Simulation summary

According to r²SCAN+rVV10 shifted to the HSE06 gap, rhombohedral C$_{15}$H$_{24}$CrN$_3$ (space group R3) has a direct absorption edge (α = 1 μm⁻¹) of 5.20 eV, a computed onset energy in excess of the band gap E$_g$ of 0.49 eV, a direct absorption edge (α = 10 μm⁻¹) of 5.23 eV, a direct absorption coefficient at 589 nm of 0.00 per μm and an ideal solar cell efficiency η (thickness L = 0.5 μm, direct absorption) of 0.0 %. At the r²SCAN level, orthorhombic CuCdVO$_4$ (space group Cmcm) shows a m$_h$* along b of 1.6 mₑ, a c-axis hole effective mass of 1.7 mₑ and a hole eff. mass (a direction) of 4.0 mₑ. According to HSE, Pu5S6 (space group C2/m) has a computed energy band gap of 0.00 eV. According to r²SCAN, LaRh2SnP (space group P4/nmm) has an electron occupation of the 5d subshell per lanthanum atom of 2.1, a centroid of the occupied La 5d PDOS (E$_F$ = 0) of -2.73 eV, an electron occupation of the 4f subshell per lanthanum atom of 0.2, a centroid of the occupied La 4f PDOS (E$_F$ = 0) of -1.91 eV, an electron occupation of the 4d subshell per rhodium atom of 8.4 and a centroid of the occupied Rh 4d PDOS (E$_F$ = 0) of -2.66 eV. According to HSE, trigonal CsBiCdBr$_6$ (space group P312) has a computed energy band gap of 4.40 eV. At the r²SCAN+U level, murdochite-type Ni$_6$MnO$_8$ shows a magnetic moment per atom of 0.20 μB/atom. At the r²SCAN level, tetragonal WFe$_2$Pt (space group I$\bar{4}$m2) shows a W 5d projected DOS at the Fermi level (states/eV per W atom) of 0.75, a Fe 3d projected DOS at the Fermi level (states/eV per Fe atom) of 0.58 and a Pt 5d projected DOS at the Fermi level (states/eV per Pt atom) of 0.17. At the r²SCAN level, tetragonal Zr$_2$GeAs$_3$ (space group P$\bar{4}$m2) shows a (ρλ)_max (worst transport axis) of 81.3 ×10⁻¹⁶ Ω m². According to r²SCAN+rVV10, trigonal CsRbZn$_2$As$_2$ (space group P$\bar{3}$m1) has a ΔE$_f$ of -0.57 eV per atom. According to r²SCAN, Cu2(OH)3Cl (space group C2/m) has a computed minimum direct band gap of 0.78 eV. According to r²SCAN, monoclinic Sc$_6$InP$_2$S$_3$ (space group C2/m) has a reflectance at 450 nm of 34 %, a reflectance at 550 nm of 39 %, a reflectance at 633 nm of 44 % and a reflectance at 650 nm of 44 %. At the r²SCAN level, orthorhombic CaYCuS$_3$ (space group Pnma) shows a convex hull distance ΔE$_{hull}$ of 0.0 meV atom⁻¹, an E$_{coh}$ per atom of 5.06 eV per atom and a mass density of 3.87 g cm⁻³. According to r²SCAN, orthorhombic Pt$_2$In$_2$Ga (space group Immm) has a Bader volume averaged over Pt sites of 21.8 Å^3, a Bader volume averaged over In sites of 18.0 Å^3 and a Bader volume averaged over Ga sites of 13.7 Å^3. At the r²SCAN level, orthorhombic Ca$_4$TlPbN$_2$ (space group Amm2) shows a N(E$_F$) of 0.20 per eV per atom. According to r²SCAN+U, Cs2Mn(SO4)F3 (space group P21/c) has a principal component of the electric field gradient at the sulfur site of 3.31 ×10²¹ V/m², an EFG asymmetry (S) of 0.70, a magnitude of e²qQ/h at the S site of 5.55 MHz and a highest pure quadrupole resonance frequency of sulfur of 2.99 MHz. At the r²SCAN+rVV10 level, orthorhombic CsBa$_2$I$_5$ (space group Immm) shows an average Bader charge of Cs of 0.86 e, an average Bader charge of Ba of 1.49 e and an average Bader charge of I of -0.77 e.